First-principles data

## added Al atom in a-Na2Si2O5, q = +3, mean over supercells
r²SCAN results
remark: a learned potential made the glass
Bader net charge q_B of Al at the top of the migration barrier: 2.58 e
total spin magnetic moment at the top of the migration barrier: 0 μB
shortest interatomic distance to Al at the migration transition state: 1.75 angstrom
host strain energy at the saddle point of the hop: 8.23 eV

## one Al atom on free-standing pristine monolayer WSe2 in the 1H phase, under 2% biaxial tension, adatom at its binding site
r2SCAN+rVV10 results
q_Bader(Al): 0.89 e
shortest Al-Se distance: 2.70 angstrom

## bare NiAl (110) substrate, surface Al atom (bonded to 6 Ni and 2 Al, and to 2 F of the adsorbate; 0.5 Å above the adsorbate-free surface's top heavy atom) beside reacted WF6 (split into F5W (on Al and Ni) and F (on Al)), surface coverage 1.08 nm⁻²
r2SCAN on r2SCAN+rVV10 geometries results
remark: other products may be lower
Al Bader charge (ground state): 1.98 e
Bader charge on Al in the core-hole state, including the charge of the hole: 1.01 e

## bare Si(100), with buckled dimers (p(2×2)), Al atom (bonded to 3 Cl, and to Si of the surface) of intact adsorbed AlCl3, coverage 0.85 per nm²
r2SCAN on r2SCAN+rVV10 geometries results
Al Bader charge (ground state): 2.20 e
Bader charge on Al in the core-hole state, including the charge of the hole: 1.50 e
adsorbate Bader electron gain in the core-hole state (overstates charge transfer): 1.21

## bare, unpassivated (0001) surface of the α polymorph of Al2O3, surface Al atom (bonded to 3 O, and to N of the adsorbate; 0.1 Å above the adsorbate-free surface's top heavy atom) beside intact adsorbed NF3, surface coverage 0.73 nm⁻²
r2SCAN on r2SCAN+rVV10 geometries results
remark: at best metastable, as a reacted form is lower
Al Bader charge (ground state): 2.46 e
Bader charge on Al in the core-hole state, including the charge of the hole: 2.92 e

## adsorbate-free Ir(111), Al atom (in C3H9AlN; bonded to N, and to 3 Ir of the surface) of reacted AlH3(NMe3) (split into C3H9AlN (on Ir) and 3 × H (on Ir)), surface coverage 0.98 nm⁻²
r2SCAN on r2SCAN+rVV10 geometries results
remark: other products may be lower
Al Bader charge (ground state): 2.23 e
Bader charge on Al in the core-hole state, including the charge of the hole: 1.67 e
adsorbate Bader electron gain in the core-hole state (overstates charge transfer): 1.49

## wurtzite AlN (P63mc), interstitial N, charge +3
r²SCAN results
mean QTAIM charge q(Al) of 2 atoms 3.0 Å from the centre of the defect: 2.41 e
Al Bader charge (one atom, 3.1 Å from the defect center): 2.39 e
mean QTAIM charge q(N) of 3 atoms 3.2 Å from the centre of the defect: -2.39 e
Al Bader charge (one atom, 3.2 Å from the defect center): 2.40 e
N Bader charge (one atom, 4.4 Å from the defect center): -2.44 e

## bare RuAl (110) substrate, surface Al atom (bonded to 6 Ru and 2 Al, and to F of the adsorbate; level with the adsorbate-free surface's top heavy atom; one of 2 alike) beside reacted MoF6 (split into F5Mo (on Al and Ru) and F (on Al and Ru)), surface coverage 1.00 nm⁻²
r2SCAN on r2SCAN+rVV10 geometries results
remark: other products may be lower
Al Bader charge (ground state): 1.99 e
Bader charge on Al in the core-hole state, including the charge of the hole: 0.76 e

## Al on Ni's site in amorphous Zr61Ni39, mean over sites
r²SCAN results
remark: a learned potential made the glass
q_Bader(Al): -0.18 e
volume enclosed by the zero-flux surfaces around Al: 16.7 Å³
atomic magnetic moment of Al: 0.0 μB
NN distance around Al: 2.50 angstrom

## Al_Hf in a-Hf41Si11N48, sample mean, one value per site
r²SCAN results
remark: a learned potential made the glass
q_Bader(Al): 2.21 e
volume enclosed by the zero-flux surfaces around Al: 5.9 Å³
atomic magnetic moment of Al: 0.0 μB
NN distance around Al: 1.91 angstrom

## orthorhombic Hf0.5Zr0.5O2 capacitor with TiN(111) electrodes and an excess of 5.6 oxygen atoms per nm², added Al atom (bonded to 2 O at 1.85 to 2.11 Å, 2 N at 1.95 to 2.04 Å and 1 Ti at 2.96 Å; in the electrode's outer plane that the polarization points towards) at Al on N's site (in the electrode's outer plane that the polarization points towards) in a stack
r²SCAN results
remark: one small model of the interface; the oxide has a head-to-head domain wall; includes a wider rearrangement of the stack; atoms move off their sites
Al Bader charge (ground state): 1.60 e

## adsorbate-free Al(111), surface Al atom (bonded to 10 Al, and to Mo of the adsorbate; 2.2 Å below the adsorbate-free surface's top heavy atom) beside the adsorbed product of the step MoO2Cl* → MoO2* + Cl* (earlier: MoO2Cl2 dissociates at its bond to Cl), surface coverage 0.91 nm⁻²
r2SCAN on r2SCAN+rVV10 geometries results
remark: the product may have lower forms
Al Bader charge (ground state): 0.32 e
Bader charge on Al in the core-hole state, including the charge of the hole: -1.42 e

## columbium (Im-3m, No. 229), substitutional Al on the Nb site at the maximum of the generalized stacking fault energy (GSFE) curve for 1/2[1-11] slip on the (110) plane
r²SCAN results
net atomic charge of Al from Bader analysis, site nearest the fault plane: -0.20 e
nearest-neighbor distance of Al on the site nearest the fault plane: 2.805 angstrom
net atomic charge of Al from Bader analysis, far from the fault: -0.27 e
distance between Al and its closest neighboring atom, far from the fault: 2.877 angstrom
ΔV_rel at a site remote from the fault plane: -2.4 Å³

## an extra Al atom in amorphous Zn2SiO4, charge +1, mean over cells
r²SCAN results
remark: a learned potential made the glass
Bader net charge q_B of Al at the top of the migration barrier: 2.58 e
total spin magnetic moment at the top of the migration barrier: 0 μB
shortest interatomic distance to Al at the migration transition state: 1.73 angstrom
host strain energy at the saddle point of the hop: 9.91 eV

## zirconium boride (P6/mmm, No. 191), Al_i migration
r²SCAN results
Q_B(Al, TS) from Bader charge analysis: 1.74 e
magnetic moment of Al at the transition state: 0.0 μB
V_rel (saddle point): 18.9 Å³
d_min(Al-B) at the TS: 1.94 angstrom
d_min(Al-Zr) at the TS: 2.19 angstrom

## InGaZnO4 (P2/m), Al on Ga's site next to Mg on Zn's site, Ga and Zn ordered in rows, charge 0, atom: Al with 5 O at 1.80 to 2.08 Å, part of the defect
r²SCAN results
net Bader charge on Al in the ground state: 2.50 e

## OH-terminated α-cristobalite SiO2(101) bearing 4.9 single Si–OH groups per square nanometer, Al atom (bonded to 3 C, and to O of the surface) of intact adsorbed AlEt3, surface coverage 0.61 nm⁻²
r2SCAN on r2SCAN+rVV10 geometries results
Al Bader charge (ground state): 2.29 e
Bader charge on Al in the core-hole state, including the charge of the hole: 2.34 e
adsorbate Bader electron gain in the core-hole state (overstates charge transfer): 0.11

## divanadium nitride (P-31m, No. 162), Al dopant on a N site, energetically preferred site among the inequivalent ones
r²SCAN results
Al Bader charge: 0.47 e
Al magnetic moment: 0.0 μB
trace of the relaxation volume tensor: 12.9 Å³
minimum Al-V distance: 2.24 angstrom

## adsorbate-free Rh(111), Al atom (bonded to 2 Cl and C, and to 3 Rh of the surface) of intact adsorbed AlMeCl2, surface coverage 1.01 nm⁻²
r2SCAN on r2SCAN+rVV10 geometries results
Al Bader charge (ground state): 2.24 e
Bader charge on Al in the core-hole state, including the charge of the hole: 1.76 e
adsorbate Bader electron gain in the core-hole state (overstates charge transfer): 1.25

## N3Nb4 (I4/mmm, No. 139), Al diffusing by the vacancy mechanism, substituting for Nb, as a complex with a vacant Nb site
r²SCAN results
Bader charge on Al in the most stable configuration: 2.12 e
local magnetic moment on Al in the most stable configuration: 0.0 μB
ΔV_rel (ground state): -6.7 Å³
shortest Al-N distance in the lowest-energy state: 2.06 angstrom

## added Al atom in a-Ta36Si14N50, initial guess: largest voids, structure relaxed, mean across sites
r²SCAN results
remark: a learned potential made the glass
Al Bader charge in the transition state for the lowest-barrier migration hop: 2.47 e
Bader volume of Al at the saddle point of the lowest-barrier hop: 4.0 Å³
atomic magnetic moment of Al at the saddle of the minimum-barrier hop: 0.0 μB
NN distance of Al (saddle point, lowest-barrier hop): 1.85 angstrom

## molybdenum mononitride (Pnma, No. 62), Al_i migration, axes b < c < a
r²SCAN results
Q_B(Al, TS) from Bader charge analysis: 2.38 e
magnetic moment of Al at the transition state: 0.0 μB
V_rel (saddle point): 23.3 Å³
d_min(Al-N) at the TS: 1.85 angstrom
d_min(Al-Mo) at the TS: 2.25 angstrom

## an extra Al atom in porous organosilicate glass (SiCOH) with two methyl groups to three Si, charge +1, mean over cells' lowest sites
r²SCAN results
remark: the glass is a bond-switching model
q_Bader(Al): 2.42 e
total magnetic moment: 0 μB

## molybdenum monophosphide (P-6m2, No. 187), Al diffusing by the vacancy mechanism, substituting for Mo, as a complex with a vacant Mo site
r²SCAN results
remark: a structure wasn't relaxed in its final electronic state
Q_B(Al, TS) from Bader charge analysis: 2.11 e
magnetic moment of Al at the transition state: 0.0 μB
V_rel (saddle point): 7.5 Å³
d_min(Al-P) at the TS: 2.48 angstrom
d_min(Al-Mo) at the TS: 3.08 angstrom